First-principles data

Within DFT (PBE), zincblende zinc monosulfide (110) (F-43m) (film 15.1 angstroms in thickness) (remark: doubtful: it includes the strain energy of another functional's geometry) is found to have a γ_surf of 0.40 J/m^2.

Within PET-MAD-S 1.6 (machine-learned potential), Pb6S3SeTe2 (100) (C2/m) (film 6.6 angstroms in thickness) is found to have a γ_surf of 0.48 J/m^2.

Within PET-OMAD-S (machine-learned potential), WMoSi2 (10-10) (P-3m1) (film 10.7 angstroms in thickness) is found to have a γ_surf of 2.29 J/m^2.

Within DFT (PBEsol), the (11-20) surface of WSiC2 (P3m1) (4.7 Å film) (remark: doubtful: it includes the strain energy of another functional's geometry) is found to have a γ_surf of 2.22 J/m^2.

Experimentally, Cu (Fm-3m) has a mean surface energy of 1.65 J/m². The (10-10) surface of hcp Cu (P63/mmc) (6.6 Å film) was studied in EAM (force field), where its γ_surf equals 1.25 J/m^2.

Within WC, ScHf4N5 (001) (I4/m) (film 9.0 angstroms in thickness) (remark: doubtful: it includes the strain energy of another functional's geometry) is found to have a γ_surf of 1.83 J/m^2.

The (11-20) surface of EuGaAl2As (P3m1) (6.3 Å film) was studied in MACE-MPA-0 (machine-learned potential), where its γ_surf equals 0.66 J/m^2.

RuIn3 (001) (P4_2/mnm) (film 3.6 angstroms in thickness) was studied in PET-OMAD-S (machine-learned potential), where its γ_surf equals 1.38 J/m^2.